Calculated properties

[r2SCAN] Mg3Ag (space group Fm-3m): share of sunlight that a flat surface absorbs = 22 %, plasmonic quality −ε1/ε2 at 300 nm = 3.56, reflectance at 300 nm = 83 %, transmittance of daylight through a film 10 nm thick = 17 %, contrast of the reflectance between polarisations at 300 nm = 0 points